Formula; Symmetry; Functional; Remark; Result
trigonal HfS2(0001)/trigonal Hf2N2S(0001); -; r²SCAN+rVV10; -; "interfacial work of separation 0.557 J m-2; shortest interatomic distance across the interface 2.97 angstrom; interface dipole Δ -0.456 eV"
cubic BaO(100)/orthorhombic SiS2(110), coincidence cell 2; -; r²SCAN+rVV10; -; "interfacial work of separation 0.227 J m-2; shortest interatomic distance across the interface 3.42 angstrom; interface dipole Δ -0.286 eV"
Al2Si3C4O; Cmc21; r²SCAN+rVV10; -; K0 203 GPa
orthorhombic SrHfO3(001)/orthorhombic SrSnO3(001) heterostructure, coincidence cell 2; -; r²SCAN+rVV10 with HSE06 band edges; -; "VBM of the film relative to the substrate 0.0997 eV; CBM of the film relative to the substrate 2.27 eV"
Fe(110) on SrO-ended SrTiO3(001) (cubic perovskite structure); -; r²SCAN+rVV10; this method failed a lab check: a work of adhesion's change between two substrates; "interfacial work of separation 1.13 J m-2; effective work of adhesion min(W_sep, 2γ_metal) 1.13 J m-2; equilibrium contact angle 127 deg"
hexagonal AlN(11-20)/tetragonal Si3Ge(112) [diamond structure (110)]; -; r²SCAN+rVV10; -; "interfacial work of separation 2.07 J m-2; shortest interatomic distance across the interface 1.80 angstrom; interface dipole Δ -1.27 eV"
rhombohedral KYS2(10-11)/cubic C(100); -; r²SCAN+rVV10; -; shortest interatomic distance across the interface 1.71 angstrom
CdIn2GeN4; I-42m; r2SCAN meta-GGA; -; enthalpy of formation -0.09 eV/atom
orthorhombic SrSnO3(010)/zinc-blende BeTe(100), coincidence cell 2; -; r²SCAN+rVV10; -; "interfacial work of separation 2.25 J m-2; shortest interatomic distance across the interface 1.55 angstrom; interface dipole Δ -1.98 eV"
Mn2Fe3Si; P4/nmm; r2SCAN meta-GGA; -; "shear modulus μ 76 GPa; Young's modulus 192 GPa"
tetragonal ThOS(001)/SiC(110) (F-43m) heterostructure; -; r²SCAN+rVV10 with HSE06 band edges; -; "VBM of the film relative to the substrate -0.761 eV; CBM of the film relative to the substrate -1.14 eV"
cubic LiCl(100)/tetragonal CuBSe2(110); -; r²SCAN+rVV10; -; "interfacial work of separation 0.218 J m-2; shortest interatomic distance across the interface 2.89 angstrom; interface dipole Δ 0.124 eV"
tetragonal Sr3Ti2O7(001) with a cubic TiN(100) overlayer; -; r²SCAN+rVV10 with HSE06 band edges; this method failed a lab check: a barrier's change between two metals on one substrate; "barrier height ΦBn 0.190 eV; barrier height ΦBp 3.26 eV"
Zr2Ta2GaB6; Cmmm; r2SCAN meta-GGA; -; enthalpy of formation -0.76 eV/atom
Ba3Cd2As2F4; I4/mmm; r²SCAN+rVV10; -; total magnetic moment per atom 0.00 μB/atom
WO3; P31m; r2SCAN meta-GGA; -; "shear modulus μ 57 GPa; Young's modulus 149 GPa"